Simulation summary

With r²SCAN+rVV10, we obtain for the etch step COF2(g) → COF (on 1 Mg and 1 O) + F (on 2 Mg) (COF2 breaking its C-F bond) on adsorbate-free MgO(100) (simulation cell of 1.41 nm²) an energy of the highest occupied state of the initial slab, referenced to vacuum of -5.47 eV and a slab LUMO energy vs. vacuum before the reaction step of -1.40 eV.
With rev-vdW-DF2, we obtain for the reaction chain-C6* → 2 CCC* on Ni/Si-terminated NiSi(111) (chain-C6: a chain of bare carbon atoms) (remark: not checked against measurements; the surface itself rearranges) a reaction energy with each species adsorbed separately of -0.68 eV.
With rev-vdW-DF2, we obtain for an ordered monolayer of the alcohol C12H26O (R-OH → RO* + H*, R = dodecyl, H* on a surface anion) on clean TiO2 anatase (101) (molecular coverage 3.45 nm⁻², 2 per periodic cell) (remark: this kind of calculation missed its lab check; such changes were mostly too negative; protons moved, so the layer isn't quite the equation's product) a coating-induced vacuum level shift without band bending of -1.78 eV.
Calculations on a surface O atom (bonded to Ga and In, and to Ga of the adsorbate; 0.4 Å below the adsorbate-free surface's top heavy atom) beside the adsorbed product of the step O-GaEt2* + H2O → O-GaEt(OH)* + C2H6 (earlier: GaEt3 binds at O-H and loses Et as C2H6) on amorphous InGaZnO4 with 6.9 OH per nm² (coverage 0.86 per nm²) with r²SCAN on r²SCAN+rVV10 geometries (remark: one small patch, and a learned potential made the glass; the surface is metastable, as it has a lower form; the product may have lower forms) yield a ground-state Bader charge of O of -1.29 e and a Q_Bader of O (final state, incl. core-hole charge) of -0.79 e.
Calculations on Sr2ZrO4 in the Ruddlesden-Popper structure (pseudomorphic (001) layer, equibiaxial strain 0%, crystal symmetry P42/ncm) with DFT-LDA (remark: not checked against measurements) yield an elastic strain energy relative to the stress-free state of 0.0 meV per formula unit and an average in-plane stress (tensile positive) of 0.0 GPa.
With HSE06 (relaxed in HSE06), we obtain for O-vacancy defect in an a-In-Ga-O film composition of In:Ga = 1:5 (atomic) (180-atom model no. 7) (remark: a learned potential made the glass; not checked against measurements) a minimax barrier for long-range diffusion starting at the lowest-energy site, charge state +2 of 1.29 eV.
With LAK on r²SCAN geometries, we obtain for an In atom (bonded to 6 O at 2.11 to 2.37 Å) (the higher in coupling of 2 such) in amorphous In2O3 (defect-free, melt-quenched sample 3) (remark: such values missed their lab check, which had only other elements; a learned potential made the glass) a ¹¹⁵In quadrupole coupling C_Q (eQV_zz/h) of 120 MHz.
With DFT (r2SCAN), we obtain for antisite gallium on the nitrogen sublattice (Ga(N)) in wurtzite GaN (total spin moment of 2 μB in the 0 charge state and 1 μB in the -1 charge state) (remark: such barriers missed their lab check, and real ones can be far lower) a classical electron capture barrier at charge 0 from the configuration coordinate diagram of 0.02 eV, an activation barrier for capture of an electron at charge 0, Marcus model of 0.02 eV and an activation barrier for capture of a hole at charge -1, Marcus model of 1.30 eV.
With scalar-relativistic MP2, we obtain for an isolated pair of neutral Ge and Zr atoms (lowest electronic state found, relative to the separate atoms) (remark: not checked against measurements) a potential energy of interaction with the atoms 0.9 Å apart of 229.4 eV, a potential energy of interaction with the atoms 1 Å apart of 148.4 eV, a potential energy of interaction with the atoms 1.1 Å apart of 96.80 eV, a potential energy of interaction with the atoms 1.2 Å apart of 63.16 eV, a potential energy of interaction with the atoms 1.3 Å apart of 41.15 eV and a potential energy of interaction with the atoms 1.5 Å apart of 16.38 eV.
With r²SCAN+rVV10, we obtain for a top Si atom (originally bonded to 4 O) carrying 1 SCH3 (the surface has 1 H on its O atoms) on a-SiO2 with 1.4 free OH/nm² (surface area of 1.45 nm² per cell) (remark: one patch of a glass that a learned potential made; the site is in a strained three-membered ring; the surface is metastable, as it has a lower form) a Bader partial charge on the silicon atom of 3.23 e, a net Bader charge of all ligands of -0.68 e, a distance the Si atom is displaced outwards of -0.30 Å, a shortest silicon–surface bond length of 1.60 Å and a number of unbroken bonds between the Si atom and the surface of 2.
With rev-vdW-DF2, we obtain for an ordered monolayer of the carboxylic acid C9H18O2 (R-COOH → RCOO* + H*, R = octyl, H* on a surface anion) on bare Cu2O(111) (4.84 molecules per nm², 3 per cell) (remark: a non-stoichiometric surface may be more stable; not every molecule is bonded to the surface; protons moved, so the layer isn't quite the equation's product; includes a rearrangement of the surface) a no. of gauche bonds in tails of 0 per cell, an average number of bonds to the surface of 0.67 per molecule and an average O(molecule)–Cu(surface) bond distance of 1.85 Å.
Calculations on three-step thermal ALD of Ir on Ir(111) ([Ir(chd)(MeCp)] → O2 → H2) (doses: 10 Pa for 2 s then 100 Pa for 10 s then 100 Pa for 10 s, with 5 s purges, chd: 1,3-cyclohexadiene) with a mean-field microkinetic model on rev-vdW-DF2 (worse than guessing on published processes) (remark: this model missed its lab check; the model has no sink for the precursor's carbon, so any that stays limits growth; the precursor may go on decomposing, so the real window may end far lower; the film may be impure) yield a minimum ALD-window substrate temperature (50–400 °C scanned) of 100 °C.
Calculations on an In atom (bonded to 6 O; 2.54 Å from the defect) (the higher in coupling of 2 such) at interstitial H (charge +1; as a hydroxyl; nearest metals Zn at 2.2 Å, In at 2.5 Å, In at 2.5 Å, Zn at 2.7 Å and In at 2.8 Å) in amorphous In-Zn oxide (In:Zn = 5:1) with HSE06 on r²SCAN geometries (remark: such values missed their lab check, which had only other elements; a learned potential made the glass) yield a ¹¹⁵In quadrupole coupling C_Q (eQV_zz/h) of 176 MHz.
Calculations on bond scission in MoOBr2* yielding MoOBr* + Br* on hexagonal MoSi2(10-11) terminated by Si atoms with r²SCAN+rVV10//rev-vdW-DF2 (remark: the same calculation in rev-vdW-DF2 missed its lab check) yield a barrier height from the adsorbed reactant to the transition state of 0.62 eV.
With transition-state theory on ωB97M-V//r²SCAN+rVV10, we obtain for the reaction Si-H* + AlMe3 → Si-AlMe2* + CH4 (ligand exchange on a hydrogen-ended surface) on hydrogen-terminated (100) surface of Si0.5Ge0.5 (2×1 reconstruction, one H per dimer atom) (A = 1.22 nm² per surface cell) (remark: not checked against measurements; one random arrangement of the alloy) a log₁₀ of the rate of crossing the barrier from the gas, per free site, in s⁻¹, at p = 1 Torr and T = 100 °C of -10.0, a log₁₀ of the rate of crossing the barrier from the gas, per free site, in s⁻¹, at p = 1 Torr and T = 200 °C of -7.8, a log₁₀ of the rate of crossing the barrier from the gas, per free site, in s⁻¹, at p = 1 Torr and T = 300 °C of -6.3, a log₁₀ of the rate of crossing the barrier from the gas, per free site, in s⁻¹, at p = 1 Torr and T = 400 °C of -5.3, a log10 of the surface reaction rate constant in s⁻¹, starting from the adsorbed state, at 100 °C of -4.6 and a log10 of the surface reaction rate constant in s⁻¹, starting from the adsorbed state, at 200 °C of -1.0.
Calculations on aqueous-phase Ge–H bond breaking by the HF2⁻ ion in Ge(GeH3)3-H (a molecular model of germanium) (reactants plus 3 explicit H2O, etchant conc. 1 M, direct non-adduct route) with ωB97M-V/SMD//B3LYP-D4 (remark: this method missed its lab check; ωB97M-V's barriers for Ge and SiGe are far above those from measured etch rates) yield a ΔG‡(25 °C, largest rise from reactants or any earlier minimum) of 135.1 kJ/mol, a log10 of the Eyring rate constant per bond (s⁻¹) at 25 °C and 1 M etchant of -10.9 and an Eyring log(k2/M⁻¹ s⁻¹) per bond at 25 °C and infinite dilution of -10.9.
Calculations on H at the Cu/rock-salt TaN coincidence interface (Cu(111) ∥ TaN(111), Ta-terminated) (one impurity atom per 0.72 nm², near-coincidence match of 13:9 surface cells, in-plane rotation 13.9°, misfit accommodated by straining TaN -2.3% and -2.3%) with RPBE (remark: the same calculation in r2SCAN missed its lab check; an idealized interface, with no sites tried inside the TaN; the partner has distorted; the conductor would break within itself first) yield a Rice-Wang embrittlement energy per solute atom, signed negative for embrittlers and positive for cohesion enhancers, solute ending up on the TaN fracture surface of -1.06 eV.
With RPBE//r²SCAN+rVV10, we obtain for the reaction Hf(tfac)3* + Htfac(g) → Hf(tfac)4* + H* (on O) (tfac = trifluoroacetylacetonate) at a top Hf atom (originally bonded to 5 O) on bare a-HfO2 (surface area of 1.19 nm² per cell) (remark: not checked against measurements; a state may be metastable; crowded by its periodic images; one patch of a glass that a learned potential made) a reaction energy of ligand uptake of 1.15 eV.
Calculations on the aqueous cleavage of the P-O bond of [PH(O)2-OCH2CH3]⁻ by OH⁻ (extra explicit waters: 3, etchant: 1 M, mechanism: associative) with ωB97M-V/C-PCM//B3LYP-D4 (remark: this method missed its lab check; the change with temperature is unreliable; continuum solvation is poor at so high a charge) yield a log10 of the Eyring rate constant per bond (s⁻¹) at 80 °C and 1 M etchant of -7.7.
With B3LYP-D4/C-PCM with no outer waters, we obtain for the aqueous [Ta(C4H5NO4)(OH)3] complex (distorted octahedral, singlet, ligand bound by 1 amine N and 2 carboxyl O; ligand, in any protonation state: L-aspartate) a shortest distance from Ta to a coordinated carboxyl O atom of 2.054 Å, a longest bonded Ta–O(carboxy) distance of 2.097 Å, a Ta–N_amine bond distance of 2.300 Å, a shortest Ta–O(hydroxide) distance of 1.899 Å and a longest Ta–O(hydroxo) distance of 1.918 Å.
With rev-vdW-DF2, we obtain for solid Ta2I10 (molecular crystal, space group P-1, 1 formula unit per primitive cell, hypothetical packing copied from the Nb analogue) an average length of the Ta–I bonds of 2.767 Å and a shortest intermolecular d(I···I) of 3.93 Å.
With ωB97M-V//ωB97X-D3(BJ), we obtain for the gas-phase dissociation Al(tBu)Cl2⁻ → AlCl2 + tBu⁻ (remark: not checked against measurements) a 0 K dissociation energy of 4.08 eV.
Calculations on the Σ5 (310) twin boundary in B20 CoSi with LAK + Landauer transport (remark: the same calculation in r2SCAN missed its lab check on pure metals' clean boundaries; sensitive to the cell, as the crystal has few channels; may not be converged) yield an AR of 38.1 fΩ m², a mean electron reflection probability of 68.7 % and a G/A (Landauer) of 0.01805 ×10¹⁵ S/m².
Calculations on a Zn atom (bonded to 5 O; to 4 O without the defect; 2.32 Å from the defect) at interstitial H (charge +1; as a hydroxyl; nearest metals Zn at 2.3 Å, Ga at 2.5 Å, In at 2.7 Å, Zn at 2.8 Å and Ga at 3.0 Å) in amorphous In-Ga-Zn oxide (In:Ga:Zn = 1:2:1) with LAK on r²SCAN geometries (remark: such values missed their lab check; a learned potential made the glass; includes a lasting rearrangement of the glass; the sign means little, as η is near 1) yield a ⁶⁷Zn C_Q of 22.8 MHz.